Calculated properties

We ran LDA on r²SCAN+rVV10 geometries on a free-standing (011) film of 8 cation layers cut from polar orthorhombic (Pca21) Hf0.5Zr0.5O2 (polar axis c, Hf and Zr in alternate planes, 1×2 cell, with 3 × (F⁻ added on the positive face and O replaced by F on the negative face) per 75 Å² cell) (remark: not checked against measurements; includes the effect of the field from its faces' net charge; the bare film is only metastable; it may have no barrier to the lower form; only metastable) and found that its energy change from the bare film (per pair of charges put on the faces, taking up HF and giving off H2O, negative if favorable) is -3.287 eV.
When a free-standing (011) film of 8 cation layers cut from polar orthorhombic (Pca21) ZrO2 (polar axis c, with 1 HCl taken up on each face per 38 Å² cell) is calculated with PBEsol on r²SCAN+rVV10 geometries (remark: not checked against measurements; includes the effect of the field from its faces' net charge; the bare film is only metastable; it may have no barrier to the lower form; only metastable), the energy change from the bare film (per HCl taken up, negative if favorable) is -2.102 eV.
We ran one-shot HSE06 on r²SCAN+rVV10 orbitals and geometries on a cubic-derived (Fm-3m) HfO$_{2}$ (100) film with 6 layers of metal ions and vacuum on both sides (with 2 H2O taken up on each face per 25 Å² cell) (remark: the same calculation in r2SCAN+rVV10 missed its lab check; the film left that phase as it relaxed, and what it became depends on the search; the bare film was held to its symmetry) and found that its energy change from the bare film (per H2O taken up, negative if favorable) is -2.390 eV.